tetragonal B2 C1 S1 (space group I$\bar{4}$2d) was studied in r²SCAN, where its formation energy per atom equals -0.26 eV atom⁻¹.

orthorhombic Sr-Ni-Ga compound SrNi$_{2}$Ga$_{2}$ (space group Fddd) was studied in MACE-MPA-0 (machine-learned potential), where its formation energy per atom equals -0.42 eV atom⁻¹.